Calculated properties

Compound & System & Method & Remark & Result \\
\hline
reaction Co(CH2CHCH2)(CO)3(g) + 2 SiH3N(CH3)2(g) → CoSi2(s) + CH3CHCH2(g) + 2 HN(CH3)2(g) + 3 CO(g) + 3/2 H2(g) & - & r²SCAN+rVV10//rev-vdW-DF2 & this method missed its lab check, putting depositions too far uphill & E$_{elec}$(products) − E$_{elec}$(reactants) 0.85 eV; reaction Gibbs energy at 200 °C with all gaseous species at partial pressures of 1 bar -1.99 eV; reaction Gibbs energy at 300 °C with all gaseous species at partial pressures of 1 bar -2.57 eV; reaction Gibbs energy at 400 °C with all gaseous species at partial pressures of 1 bar -3.14 eV \\
HN(CH3)2 adsorbed on Si-terminated tetragonal WSi2(112) & - & rev-vdW-DF2 & - & shortest N–Si bond length between adsorbate and surface 2.00 angstrom; C-N bond length of the adsorbed species 1.49 angstrom \\
amorphous indium gallium zinc oxide with an atomic ratio of In:Ga:Zn = 1:3:6 & O atom (bonded to 1 In, 1 Ga and 2 Zn; 2.39 Å from the defect) at an O vacancy holding one H (charge +1; as H on metal; the missing O was bonded to 2 In, 1 Ga and 1 Zn; nearest metals In at 1.8 Å, Zn at 2.2 Å, Ga at 2.2 Å, In at 2.5 Å and Zn at 3.4 Å) & r²SCAN & not checked against measurements; a learned potential made the glass; includes a lasting rearrangement of the glass; without the cell's charged background, about 0.2 eV higher per unit of positive charge; with the core hole its sign may differ & O 1s XPS binding energy shift (initial-state approximation) referenced to the mean of all O sites in the defect-free film -0.10 eV; O 1s BE shift (initial state only, same atom, defective minus pristine) 0.47 eV \\
amorphous Ga-Zn-O with Ga:Zn = 1:2 & Zn atom (bonded to 4 O; 2.95 Å from the defect) at interstitial H (charge -1; as a hydroxyl; nearest metals Ga at 2.3 Å, Zn at 2.4 Å, Ga at 2.7 Å, Ga at 2.8 Å and Zn at 2.9 Å) & HSE06 on r²SCAN geometries & such values missed their lab check; a learned potential made the glass; metals trap two of the electrons, and in HSE06 such forms are almost never as stable as charge +1 & C_Q (e²qQ/h) of ⁶⁷Zn -19.4 MHz \\
boron adatom on Si-terminated PtSi(011) (axes chosen so that b < a < c) & - & rev-vdW-DF2 & - & total net Bader charge summed over the adsorbate atoms -1.01 e; work-function difference between the surface with and without the adsorbate, one adsorbate per 1.58 nm² -0.01 eV; maximum harmonic vibrational wavenumber of the adsorbate 785 cm^-1 \\
alpha-Al$_2$O$_3$ & cadmium substitutional on aluminum, charge -1 & r²SCAN & such values missed their lab check & initial-state O 1s core-level binding-energy shift relative to the perfect crystal, averaged over 3 atoms 2.1 Å from the defect center -0.78 eV; initial-state O 1s core-level binding-energy shift relative to the perfect crystal, averaged over 3 atoms 2.3 Å from the defect center -0.96 eV; initial-state O 1s core-level binding-energy shift relative to the perfect crystal, averaged over 2 atoms 3.2 Å from the defect center -0.23 eV; initial-state shift in O 1s core-electron binding energy (ΔCEBE) from its perfect-crystal value, for a single atom 4.2 Å from the defect center -0.60 eV \\
gas-phase dissociation GeHMeCl2⁻ → GeHCl2 + CH3⁻ & - & ωB97M-V//ωB97X-D3(BJ) & not checked against measurements & dissociation energy at 0 K 4.11 eV \\
amorphous indium gallium zinc oxide with an atomic ratio of In:Ga:Zn = 2:1:2 & O atom (bonded to 3 In at 2.07 to 2.13 Å), defect-free, quenched sample 4 & r²SCAN with semicore states & such values missed their lab check; a learned potential made the glass; the sign means little, as η is near 1 & C_Q(¹⁷O) 4.93 MHz \\
ZrO$_2$ (Pca2₁) doped with Si at 6.25% of the cation sublattice & clamped to the polar phase's (111) plane at 0% biaxial strain, in its own lowest orientation, one quasi-random Zr30Si2O64 cell & r²SCAN & not checked against measurements & relative energy with respect to the ferroelectric Pca2_1 film 0.0 meV per formula unit \\
the reaction Rh(CH2CHCH2)(CH2CHCH)* → Rh(CH2CHCH2)* + CH2CHCH* on Si-terminated MnP-type RhSi(011) (axes b < a < c) & - & RPBE//rev-vdW-DF2 & the saddle has no imaginary mode on a rigid slab; the barrier may be too low, as DFT didn't follow the whole path & intrinsic activation energy of the surface step, from the adsorbed reactant 0.19 eV \\
third intermediate in the aqueous cleavage of the Si-N bond of Si(NH2)3-NHSiH3 (a cluster model of silicon nitride) by water (helped by HF) & 3 further explicit waters, etchant at 1 mol/L, associative path; at this point: adduct & B3LYP-D4/C-PCM & - & interatomic distance r(Si-N) for the bond to the departing group 2.011 angstrom; length of the new Si-O bond 1.660 angstrom; angle between the newly formed bond and the leaving-group bond 88 degrees \\
adsorbed Cl atom on Si-terminated tetragonal MoSi$_2$(112) in the presence of preadsorbed N (7.3 atoms nm⁻²) & 1.24 nm² cell & RPBE//rev-vdW-DF2 & the same calculation in rev-vdW-DF2 missed its lab check on clean surfaces; the surface itself rearranges; the layer has a lower arrangement that the search missed; may include a further rebuilding of the surface & energy of adsorption (negative = exothermic) -3.40 eV; ΔE$_{ads}$ relative to the clean surface (positive = weaker adsorption) 0.05 eV \\